First-principles data

formula	space group	system	functional	remark	result
ordered W$_{0.5}$Mo$_{0.5}$N	Pnnm, No. 58	biaxial ε$_∥$ = +0.8%, (001) plane	DFT-PBE	-	maximum distance from Mo to its first-shell neighbors 2.200 Å; out-of-plane strain normal to (001) -0.619 %
WMo2Ni2	C2/m	+1% uniaxial strain along [100]	DFT-PBE	-	maximum distance from Mo to its first-shell neighbors 3.045 Å; mean lateral strain ε$_{lat}$ -0.308 %
ordered W$_{0.5}$Mo$_{0.5}$Se$_{0.75}$Te$_{1.25}$	Pm, No. 6	biaxial ε$_∥$ = -0.75%, (001) plane	r²SCAN+D3(BJ)	-	maximum distance from Mo to its first-shell neighbors 2.839 Å; out-of-plane strain normal to (001) 0.858 %
Cr7 Mo1 N8	Cm, No. 8	biaxial ε$_∥$ = +1.5%, (001) plane	DFT-PBE	doubtful	maximum distance from Mo to its first-shell neighbors 2.161 Å; out-of-plane strain normal to (001) -0.951 %
ordered W$_{0.5}$Mo$_{0.5}$Te$_2$	Pm, No. 6	biaxial ε$_∥$ = -1%, (001) plane	PBE+D3(BJ)	-	maximum distance from Mo to its first-shell neighbors 2.844 Å; out-of-plane strain normal to (001) 1.661 %
NbMo5N6	C2/m	-1.5% uniaxial strain along [001]	DFT-r2SCAN	-	maximum distance from Mo to its first-shell neighbors 2.221 Å; mean lateral strain ε$_{lat}$ 0.358 %
TiMoS3	P21/m	-2.25% biaxial strain in the (001) plane	DFT-r2SCAN	-	maximum distance from Mo to its first-shell neighbors 2.784 Å; out-of-plane strain normal to (001) 1.369 %
Mo1 S4 Sn1	Imma, No. 74	-	DFT-PBEsol	-	maximum distance from Mo to its first-shell neighbors 2.416 Å